DFT results

Q: What does HSE06 hybrid DFT give for a neutral bismuth vacancy defect in indium bismuth telluride (In3BiTe4) in No. 139 (32 atoms per supercell)?
A: The density of states within about 0.4 eV of the Fermi level is 0.424 states/eV per atom.

Task: estimate the AM05 result for carbon substituting for nitrogen (next to 6 W) in tungsten molybdenum nitride (W2MoN3) in No. 187 (1 of 12 replaced) (remark: doubtful: it includes the strain energy of another functional's geometry).
Answer: substitution energy -0.12 eV

Q: What does r2SCAN meta-GGA give for rubidium hydrosulfide in No. 63?
A: The volume is 26.0 Å³/atom.

Task: estimate the r2SCAN meta-GGA result for zinc substituting for gold (next to 9 Au and 3 Cu) in Au-Cu compound Au5Cu in No. 189 (1 of 30 replaced) (remark: doubtful).
Answer: substitution energy -0.56 eV